AgTe in P-3m1 was studied in r²SCAN+D4, where its magnetic moment equals 0.00 μ_B/atom.
Within r2SCAN, filled skutterudite BaRu₄Sb₁₂ is found to have a magnetic moment of 0.00 μ_B/atom.
tetragonal RhPb₂ in I4/mcm, No. 140 was studied in r2SCAN, where its magnetic moment equals 0.00 μ_B/atom.
cubic RuRh₇As₄ in P4̄3m, No. 215 was studied in r2SCAN, where its magnetic moment equals 0.00 μ_B/atom.
hexagonal LiMo₂N₃ in P6₃22, No. 182 was studied in r2SCAN, where its magnetic moment equals 0.00 μ_B/atom.
Within HSE06, orthorhombic Ag₄Bi₂O₅ in Pnna, No. 52 is found to have a magnetic moment of 0.00 μ_B/atom.
Within r2SCAN, triclinic BeAl₄B₂O₁₀ in P1̄, No. 2 is found to have a magnetic moment of 0.00 μ_B/atom.
ReIr3Al5 in Cmmm was studied in r2SCAN, where its magnetic moment equals 0.00 μ_B/atom.
Within r²SCAN0, monoclinic MgHfNb₆O₁₁ in P2₁/m, No. 11 is found to have a magnetic moment of 0.00 μ_B/atom.
Within HSE06, Mg2SnO4 in Pnma is found to have a magnetic moment of 0.00 μ_B/atom.
monoclinic Fe₄CoSb₂Te₂ in Cm, No. 8 was studied in r2SCAN, where its magnetic moment equals 1.45 μ_B/atom.
Within r2SCAN, orthorhombic LiGeNbO₅ in Pnma, No. 62 is found to have a magnetic moment of 0.00 μ_B/atom.